| crystal | symmetry | system | method | mean B–N distance (defect B to 3 N neighbours) [angstrom] | bond length r(C–N) in the defect centre [angstrom] | net integrated spin magnetization [μ_B] |
|---|---|---|---|---|---|---|
| beta-Si3N4 | P63/m | B on Si's site next to C on N's site, charge +1, C1 symmetry | r2SCAN | 1.490 | 1.562 | 1 |